First-principles data

We ran r²SCAN on LuCoH3 (space group Cmcm) and found that its volume is 9 Å3/atom.
We ran r²SCAN on Pr3Os (space group Pnma, No. 62) and found that its incompressibility is 49 GPa.
When BiCu2O2(PO4) (space group Pnma) is calculated with HSE06, the formation energy from the elements is -1.5 eV per atom.
When ZnSn7O8 (space group R3, No. 146) is calculated with r2SCAN+rVV10, the computed smallest direct gap is 1.95 eV.
We ran r²SCAN on In5Nb11O30 (space group R3m, No. 160) and found that its volume is 15 Å3/atom.
When Fe3O4 (iron(II,III) oxide) (space group Imma, No. 74) is calculated with r2SCAN+U, the crystal density is 5.11 g/cm3. In the lab, Fe3O4 (magnetite, Fd-3m) shows a density of 5.17 g/cm³ (specific gravity).
We ran HSE06+D3 on Ga2As2HBr (space group P3m1, No. 156) and found that its net magnetic moment μ is 0.0 Bohr magnetons per atom.
We ran ensemble Monte Carlo (on r2SCAN's valleys corrected by HSE06) on MgZn7Se8 (space group F-43m) and found that its electron ⟨v⟩ over the first 50 nm travelled at F = 100 kV/cm is 3.23 10⁷ cm/s and its electron drift velocity at 100 kV/cm is 1.02 10⁷ cm/s.
We ran vdW-DF-cx on Ba3LaTl2Pb6 (space group P-3m1, No. 164) and found that its net magnetic moment μ is 0.0 Bohr magnetons per atom.
When the (010) surface plane of HfSn2Se4 (space group Pbam, No. 55) is calculated with r2SCAN+rVV10, the surface formation energy is 0.2 J m⁻².
We ran r2SCAN+rVV10 on TaRuOsIn (space group F-43m, No. 216) and found that its net magnetic moment μ is 0.0 Bohr magnetons per atom.
When SrCaTa3NbSi8O28 (space group P1) is calculated with r²SCAN, the formation energy from the elements is -3.1 eV per atom.
When Mg2InB2 (space group R-3m, No. 166) is calculated with r2SCAN+rVV10, the net magnetic moment μ is 0.0 Bohr magnetons per atom.
We ran r²SCAN on YZr2N3 (space group P4/nmm, No. 129) (spin-orbit: if heavy) and found that its logarithmic average phonon frequency ω_log in r2SCAN, including any spin-orbit correction is 26.9 meV, its intrinsic London penetration depth is 42 nm, its ξ_0 (clean limit, r2SCAN + any SOC correction) is 54 nm, its superconducting gap variation across the Fermi surface (r2SCAN, SOC-corrected where applicable) is 80 % and its electron–phonon coupling constant times mean square phonon energy (r2SCAN, including any spin–orbit correction) is 1046 meV².
We ran HSE06 on K8Ba4Y4Se11SI3Br (space group P21/m, No. 11) and found that its computed VBM–CBM gap is 2.9 eV.
When Sc2IrPt (space group Fm-3m, No. 225) is calculated with r²SCAN, the crystal density is 11.55 g/cm3, the ΔE vs. competing phases is 35 meV/atom, the E_coh per atom is 6.40 eV per atom and the density of states at the Fermi energy is 0.50 per eV per atom.
We ran HSE06 on La3BiThO4Te (space group Pm, No. 6) and found that its computed VBM–CBM gap is 0.7 eV.
When Sc2VMoC4 (space group R-3m, No. 166) is calculated with linear response in PBEsol, the electron-phonon coupling constant is 0.45.
When the (010) surface plane of Cu2HgSiTe4 (space group Pmn21, No. 31) is calculated with r²SCAN, the ionization energy is 4.8 eV.
When the (0001) surface plane of InGaTe2 (space group R3m, No. 160) is calculated with r²SCAN, the surface formation energy is 0.0 J m⁻².
We ran r2SCANh on Bi3AlO6 (space group Cmc21, No. 36) and found that its formation energy from the elements is -1.7 eV per atom.
When Ga3Ge2As2 (space group Cm, No. 8) is calculated with PBEsol, the net magnetic moment μ is 0.0 Bohr magnetons per atom.
When YB4 (space group P4/mbm) is calculated with r²SCAN, the transparency bandwidth above the lowest plasmon energy is 0.00 eV, the spectral width of the hyperbolic region is 0.00 eV, the CIELAB chroma C*_ab is 7, the CIE L* is 65, the CIELAB a* is 7 and the color coordinate b* is 1.
When ErCuO2 (space group P63/mmc, No. 194) is calculated with HSE06 (remark: 4f moments left out), the net magnetic moment μ is 0.0 Bohr magnetons per atom.